DFT results

At the r2SCAN+rVV10 level, antipolar o-Hf$_{0.5}$Zr$_{0.5}$O$_{2}$ (Pbca) doped with 12.5 cat.% Nb and with N on 6.25% of the anion sites (stress-free, one quasi-random Hf14Zr14Nb4O60N4 cell) (remark: not checked against measurements) shows a shortest pseudocubic lattice parameter of 4.992 Å, an intermediate pseudocubic lattice parameter of 5.059 Å and a longest pseudocubic lattice constant of 5.226 Å.